{"compound": "SrBiI", "space_group": "#11", "method": "r2SCAN+rVV10", "net magnetization [μ_B/atom]": 0.00}